* RuTaCN (space group Amm2, No. 38): GGA-PBEsol density of states within about 0.2 eV of the Fermi energy 0.491 states/eV per atom
* Co-In compound Co7In (space group Fm-3m, No. 225), fixed Rh7In cell: LDA (VWN) density of states within about 0.2 eV of the Fermi energy 1.932 states/eV per atom, spin polarization P close to the Fermi level -83.00 %, largest local magnetic moment (spin contribution) 1.922 μ_B